DFT results

| Crystal | Symmetry | System | measured | Method | Remark | Result |
|---|---|---|---|---|---|---|
| Cl2 Nb1 Se2 | P-1, no. 2 | atomically thin sheet, 2L | - | vdW-DF3-opt1 | - | CBM depth below vacuum 4.28 eV |
| ScGeBiTe4 | R3m | sheet, 1 layer | - | rev-vdW-DF2 | - | ΔEf -0.48 eV/atom |
| BaIrP | P213 | - | - | HISS | - | DOS within ~0.4 eV of EF 0.238 states/eV per atom |
| lithium gold sulfide (LiAuS2) | C2/m, no. 12 | - | - | PBEsol | - | Hill-averaged shear modulus GH 18.34 GPa; E_Hill 48.49 GPa; Poisson's ratio from the Hill-averaged bulk and shear moduli 0.322 |
| cobalt gallium germanide (Co6Ga5Ge) | Cmmm, no. 65 | - | - | PBEsol | - | DOS within ~0.4 eV of EF 0.584 states/eV per atom; near-EF spin polarization 19.41 %; highest spin magnetic moment among all atomic sites 0.362 μB |
| F1 H4 K5 | Immm, no. 71 | - | - | r²SCAN | - | calculated largest Eg near the Fermi energy 4.064 eV; calculated HOMO-LUMO energy gap ΔEHL 4.064 eV |
| hexagonal PdTe | - | - | - | rev-vdW-DF2 | - | DOS within ~0.4 eV of EF 0.530 states/eV per atom |
| Cd2Zn2SSe3 | Amm2 | Bi substituting for Se (site 2 of 2), 1 in 12 | - | DD-r2SCANH | - | calculated largest Eg near the Fermi energy 1.028 eV; calculated HOMO-LUMO energy gap ΔEHL 1.028 eV; net spin magnetisation per cell 1 μB; highest spin magnetic moment among all atomic sites 0.255 μB |
| Au2AgIn2Sn | P-4m2 | Ni substituting for Au, 1 in 8 | - | HSE06 | - | substitution energy E_sub 0.20 eV |
| ZrRh5In4 intermetallic | P4/mmm, no. 123 | (110) surface plane, 6.9 Å thin film | - | r²SCAN | - | avg. NN distance rNN 2.716 Å; slab thickness between the outermost nuclei 4.983 Å; shortest interatomic contact 2.640 Å |
| Sc5PtAu4 intermetallic | P4/mmm, no. 123 | (110) surface plane, 9.4 Å thin film | - | r2SCAN+SOC | doubtful: it includes the strain energy of another functional's geometry | surface energy per unit area 1.23 J m⁻² |
| iridium sulfide (Ir3S8) | R-3, no. 148 | P atom occupying a S lattice site (4-fold site), 1/24 substitution | - | HSE06 | - | DOS within ~0.4 eV of EF 0.010 states/eV per atom |
| double perovskite Ca2FeReO6(010) surface | - | 5.5 Å thin film | - | LDA | - | highest spin magnetic moment among all atomic sites 3.009 μB |
| iron cobalt aluminum carbide (FeCo2AlC) | P2/m, no. 10 | Mo atom occupying a Fe lattice site, 1/6 substitution | - | HSE06 | doubtful | substitution energy E_sub 0.07 eV |
| strontium magnesium palladium germanide (Sr2MgPd3Ge4) | P-4m2, no. 115 | - | - | AM05 | - | DOS within ~0.4 eV of EF 0.487 states/eV per atom |
| chalcopyrite CuAlSe2 | - | - | band gap = 2.7 eV | evGW0@r2SCAN | - | calculated largest Eg near the Fermi energy 1.855 eV; calculated HOMO-LUMO energy gap ΔEHL 1.855 eV |